Computed values

* tetragonal Pd2AgSn in P4/mmm, No. 123, neutral Pd-on-Sn antisite (Pd_{Sn}), 32-atom supercell, elemental reference states: DFT (r2SCAN) (remark: doubtful: it relaxed to a cell whose proportions differ from the given one's by over 8%) ΔE_f 0.37 eV
* rhombohedral ordered Cd0.4Zn0.6Te in R3m, No. 160, neutral Cd vacancy (V_{Cd}) (site 1 of 2), 40-atom supercell, elemental reference states: OFR2 (remark: doubtful: it includes the strain energy of another functional's geometry) ΔE_f 2.49 eV
* monoclinic SrAg6Zn6 in C2/m, No. 12, neutral Ag vacancy (V_{Ag}) (site 1 of 3), 26-atom supercell, elemental reference states: hybrid DFT (HSE06) (remark: doubtful: it includes the strain energy of another functional's geometry) ΔE_f 0.77 eV
* orthorhombic ordered Ga0.5Al0.5Sb in Pmm2, No. 25, neutral Al vacancy (V_{Al}) (site 1 of 3), 24-atom supercell, elemental reference states: PET-OMAD-S (machine-learned potential) ΔE_f 2.28 eV
* Mg3Ir2PtIn3 in P-62m, neutral Mg vacancy, 27-atom cell, from the pure elements: r2SCAN+SOC (remark: doubtful: it includes the strain energy of another functional's geometry) ΔE_f 1.62 eV
* tetragonal Ca5Mg4Y in P4/mmm, No. 123, neutral Y vacancy (V_{Y}), 40-atom supercell, elemental reference states: DFT (r2SCAN) (remark: doubtful) ΔE_f 0.95 eV
* tetragonal BeHgGeSe4 in I-4, No. 82, neutral Ge-on-Be antisite (Ge_{Be}), 35-atom supercell, elemental reference states: hybrid DFT (HSE06) (remark: doubtful: it includes the strain energy of another functional's geometry) ΔE_f 2.44 eV
* Th3P4-type La3Te4, neutral Ar interstitial (Ar_{i}), 28-atom cell, Te-rich growth conditions: SevenNet-0 (machine-learned potential) ΔE_f 1.42 eV
* tetragonal SrLa2Bi9 in P4/mmm, No. 123, neutral La self-interstitial (La_{i}), 24-atom supercell, elemental reference states: DFT (r2SCAN) (remark: doubtful) ΔE_f 0.15 eV
* monoclinic Hg2Zn2SeTe3 in Pm, No. 6, neutral Hg vacancy (V_{Hg}) (site 4 of 4), 32-atom supercell, elemental reference states: SOGGA (remark: doubtful: it includes the strain energy of another functional's geometry) ΔE_f 1.38 eV
* triclinic ScSb3Se6 in P1, No. 1, neutral Se-on-Sb antisite (Se_{Sb}) (site 2 of 3), 30-atom supercell, elemental reference states: optB86b-vdW (remark: doubtful: it includes the strain energy of another functional's geometry) ΔE_f 1.56 eV
* tetragonal Ca2Zn3Ga4Si in P-4m2, No. 115, neutral Ga-on-Zn antisite (Ga_{Zn}) (4-fold site), 30-atom supercell, elemental reference states: r2SCAN+SOC (remark: doubtful: it includes the strain energy of another functional's geometry) ΔE_f 0.12 eV
* MgZnSiO4 in C2/m, neutral Si vacancy, 28-atom cell, from the pure elements: PET-OMat-S (machine-learned potential) ΔE_f 12.78 eV
* tetragonal La2IrPd3Ga4 in P-4m2, No. 115, neutral Pd-on-La antisite (Pd_{La}), 30-atom supercell, elemental reference states: DFT (r2SCAN) ΔE_f 2.99 eV
* monoclinic ScGe2 in C2/c, No. 15, neutral Sc vacancy (V_{Sc}), 48-atom cell, Ge-rich growth conditions: DFT (PBEsol) ΔE_f 1.74 eV
* Ca3Sc3ZnS8 in R-3m, neutral S interstitial, 60-atom cell, from the pure elements: PET-OMAD-S (machine-learned potential) ΔE_f 1.01 eV
* monoclinic In4Ga2AlAs7 in Cm, No. 8, neutral Ga self-interstitial (Ga_{i}), 42-atom supercell, elemental reference states: r2SCAN+D3(BJ) (remark: doubtful: it includes the strain energy of another functional's geometry) ΔE_f 2.53 eV
* orthorhombic In5Al2Sb7 in Imm2, No. 44, neutral Sb vacancy (V_{Sb}) (site 1 of 4), 28-atom supercell, elemental reference states: DFT (PBEsol) ΔE_f 2.35 eV
* tetragonal Hg4SSeTe2 in I-42m, No. 121, neutral Hg vacancy (V_{Hg}), 32-atom supercell, elemental reference states: PET-OMAD-S (machine-learned potential) ΔE_f 1.49 eV
* hexagonal Ti2CuAl3 in P6_3/mmc, No. 194, neutral Al vacancy (V_{Al}), 36-atom supercell, elemental reference states: DFT (PBEsol) ΔE_f 2.43 eV
* In3GaP4 in I-42m, neutral Ga-on-In antisite (site 1 of 2), 32-atom cell, from the pure elements: DFT (PBEsol) ΔE_f -0.17 eV
* tetragonal TiNbMo2Al12 in I4/mmm, No. 139, neutral Nb-on-Al antisite (Nb_{Al}) (next to 8 Al and 4 Mo), 32-atom supercell, elemental reference states: mBEEF (remark: doubtful: it includes the strain energy of another functional's geometry) ΔE_f 0.55 eV
* cubic Ni7Sn in Fm-3m, No. 225, neutral N interstitial (N_{i}), 32-atom cell, Sn-rich growth conditions: DFT (PBEsol) ΔE_f -0.21 eV
* tetragonal CaPtPdGa2 in P4/nmm, No. 129, neutral Ga-on-Pd antisite (Ga_{Pd}), 30-atom supercell, elemental reference states: PET-OMat-S (machine-learned potential) (remark: doubtful: it relaxed to a cell whose proportions differ from the given one's by over 8%) ΔE_f 0.95 eV
* rhombohedral Ag2PbSnCl6 in R3, No. 146, neutral Ag-on-Cl antisite (Ag_{Cl}) (site 2 of 2), 30-atom supercell, elemental reference states: PET-OMat-S (machine-learned potential) ΔE_f 2.89 eV
* orthorhombic Ge7C in Imm2, No. 44, neutral Cu interstitial (Cu_{i}), 32-atom cell, C-rich growth conditions: DFT (LDA) (remark: doubtful: it includes the strain energy of another functional's geometry) ΔE_f 0.64 eV
* hexagonal CeCo3B2 in P6/mmm, No. 191, neutral Ce vacancy (V_{Ce}), 36-atom supercell, elemental reference states: hybrid DFT (HSE06) (remark: doubtful: it includes the strain energy of another functional's geometry) ΔE_f 3.55 eV
* tetragonal Ni2AuZn in P4/mmm, No. 123, neutral Au-on-Zn antisite (Au_{Zn}), 32-atom supercell, elemental reference states: DFT (PBEsol) ΔE_f 1.07 eV
* Ga2Al3PAs4 in Imm2, neutral Ga vacancy (next to 4 As), 30-atom cell, from the pure elements: MACE-MPA-0 (machine-learned potential) ΔE_f 3.04 eV
* CoNi2AgAl4 in P4/mmm, neutral Co vacancy, 32-atom cell, from the pure elements: SevenNet-0 (machine-learned potential) ΔE_f 0.75 eV
* Cu14InGa in P4/mmm, neutral In-on-Cu antisite (site 1 of 5), 32-atom cell, from the pure elements: DFT (r2SCAN) ΔE_f 0.19 eV
* trigonal BaMgBiH in P3m1, No. 156, neutral H vacancy (V_{H}), 32-atom supercell, elemental reference states: DFT (PBEsol) ΔE_f 0.99 eV